First-principles data

We ran DFT-r2SCAN on the (201) surface of Sc5Ge4 (Cmce) and found that its WF is 3.91 eV.

When the (101) surface of Mo9NiSi6 (I-42m) (no spin) is calculated with DFT-r2SCAN, the surface energy σ is 2.34 J/m².

We ran DFT-r2SCAN on Ca2AgAl (Cmcm) and found that its crystallographic density Dx is 3.51 g/cm3, its energy relative to competing phases is 47 meV/atom, its cohesive energy is 2.92 eV atom⁻¹ and its density of states at the Fermi energy is 0.61 per eV per atom.

We ran DFT-r2SCAN on ZrAu4 (010) (Pnma) and found that its WF is 4.71 eV.

When As on S's site in N3SO2F (Cc) is calculated with the study of a defect (r2SCAN+rVV10, against HSE06's band edges), the defect formation energy at mid-gap under the most favorable growth conditions is 3.11 eV.

We ran DFT-r2SCAN on NaTaWO6 (Imma) and found that its crystallographic density Dx is 5.81 g/cm3, its energy relative to competing phases is 42 meV/atom and its cohesive energy is 6.39 eV atom⁻¹.

We ran r2SCAN+rVV10 on Cd(SH)Br (Pmn21) and found that its ΔEf is -0.67 eV atom⁻¹.

We ran DFT-PBEsol on Ba3PdCd3 (001) (Imm2) and found that its surface energy σ is 0.31 J/m².

We ran r2SCAN+U, with HSE06's ε∞ on LTO La2NiO4 and found that its static dielectric constant ε0 is 30.5.

We ran DFT-r2SCAN on Ti7MoN8 (100) (Fm-3m) (remark: on the Ti3MoN4 side of (100), with the saddle 0.07 eV below the gas) and found that its DFT-r2SCAN reaction barrier for NH3 dissociation starting from the free molecule and clean surface is 0.00 eV.

When K3TcN3 (P21/c) is calculated with an optimally tuned hybrid (PBE-based), the tuned short-range exact-exchange admixture is 24.2 % and the ⟨r²⟩ − ⟨r⟩² of the Wannier function used for tuning is 5.41 Å².

When La2NBr2F (Ibam) (gap: G0W0, wavelength: 589, thickness: 500) is calculated with r2SCAN with independent particles and G0W0's gap, at 589 nm, the sub-direct-gap refractive index n(589 nm) is 2.08 and the double refraction at 589 nm (if that is longer than the direct-gap wavelength) is 0.061.

We ran DFT-r2SCAN on Nb5ZnSb2 (101) (I4/mcm) and found that its surface energy σ is 1.71 J/m².

We ran DFT-r2SCAN on Au5Sn2 (C2/m) and found that its crystallographic density Dx is 13.76 g/cm3, its energy relative to competing phases is 37 meV/atom, its cohesive energy is 3.41 eV atom⁻¹ and its density of states at the Fermi energy is 0.30 per eV per atom.

When Nb3AlC2 (P63/mmc) is calculated with DFT-PBEsol, the ΔEf is -0.62 eV atom⁻¹.

We ran the study of a defect (r2SCAN, against HSE06's band edges) on substitutional zinc on the gallium site (Zn_Ga) in CsGaH3 (C2/m) and found that its defect formation energy at mid-gap under the most favorable growth conditions is 0.85 eV.